DFT results

formula & system & functional & surface energy σ [J m⁻²] \\
\hline
L11 PtCo & (10-10) surface, 6.2 Å film & MEAM (force field) & 2.40 \\